Crystal, Theory, Remark, Thermochemical threshold energy at 0 K [eV]
the gas-phase ion-pair formation e⁻ + Ge(OH)(OiPr) → Ge(OiPr)⁺ + OH⁻ + e⁻, ωB97M-V//ωB97X-D3(BJ), not checked against measurements, 9.03
gas-phase electron-impact dissociative ionization FeF(CO) + e⁻ → CO⁺ + FeF + 2e⁻, PBE0-D3(BJ)//ωB97X-D3(BJ), not checked against measurements; a ground state's spin is unsure, 15.35
gas-phase dissociative ionization e⁻ + Si(OH)2(OMe)2 → Si(OH)(OMe)2 + OH⁺ + 2 e⁻, CCSD(T)//ωB97X-D3(BJ), not checked against measurements, 18.86
electron attachment to an isolated CoF(NH2) molecule with dissociation into neutral CoF and the NH2⁻ anion, CCSD(T)//ωB97X-D3(BJ), not checked against measurements; a ground state's spin is unsure, 2.98
gas-phase dissociative ionization e⁻ + Se(vinyl) → Se⁺ + C2H3 + 2 e⁻, ωB97M-V//ωB97X-D3(BJ), not checked against measurements, 12.91
electron-attachment-induced cleavage of vapor-phase TaOF into neutral TaF and the atomic oxygen anion, r2SCAN-D4//ωB97X-D3(BJ), not checked against measurements, 6.80
gas-phase ion-pair formation e⁻ + WCl5(OiPr) → WCl5⁻ + OiPr⁺ (rearranged) + e⁻, PBE0-D3(BJ)//ωB97X-D3(BJ), not checked against measurements, 5.22
gas-phase dissociative ionization e⁻ + HfCp2 → HfCp + Cp⁺ + 2 e⁻, PBE0-D3(BJ)//ωB97X-D3(BJ), not checked against measurements; a ground state's spin is unsure, 12.89